optB86b-vdW gives a neutral vacant P site (site 2 of 2) in Al7P2As3Sb2 in R3m (supercell of 56 atoms) (remark: doubtful) a net spin magnetic moment per cell of 0.334 Bohr magnetons and a maximum site-projected spin moment of 0.020 Bohr magnetons.
AM05 gives a neutral vacant Cr site (site 2 of 2) in Ba3Cr2S6 in R-3c (supercell of 44 atoms) (remark: not the ground state) a net spin magnetic moment per cell of 18 Bohr magnetons and a maximum site-projected spin moment of 2.909 Bohr magnetons.